TaI₃Br (P1̄, No. 2) | HSE06 | calculated band gap Eg: 1.61 eV
CuS₂ (R3̄m, No. 166) | r2SCAN | calculated band gap Eg: 0.00 eV [expt.: CuS2 (pyrite, Pa-3): band gap = 0 eV (a metal, no gap)]